Calculated properties

Task: estimate the LDA result for GaAlPBi (No. 25).
Answer: mean atomic volume 25.2 Å^3/atom

Task: estimate the HSE06@PBE result for Zn2CdO3 (No. 8) (+3.6% biaxial strain parallel to (001)).
Answer: calculated band gap 1.42 eV

Q: What does PBEsol give for a 2D form of zirconium(IV) selenide (uniaxially strained by -1.2% along a shortest lattice vector)?
A: The CBM depth below vacuum is 5.23 eV.

Task: estimate the PBEsol result for Al2HgSn (Cm) (remark: doubtful).
Answer: mean Fermi velocity ⟨vF⟩ 10.10 10⁵ m/s

Q: What does r2SCAN give for HfZrO4 (No. 123) (remark: doubtful)?
A: The CBM effective mass is 0.92 m_e.

Q: What does LDA give for ZrSi2O6 (No. 21) (-2.4% biaxial strain parallel to (001))?
A: The total energy per atom referenced to zero strain is 5.972 meV per atom and the average of the two in-plane principal stresses (tension taken as positive) is -2.239 GPa.

Q: What does GFN1-xTB (tight binding) give for InGa2P2As (Imm2)?
A: The mean atomic volume is 23.6 Å^3/atom.

Task: estimate the PET-MAD-S 1.6 (machine-learned potential) result for Mo2Nb (No. 69) (remark: without LO-TO splitting).
Answer: highest Γ-point phonon frequency 209 cm-1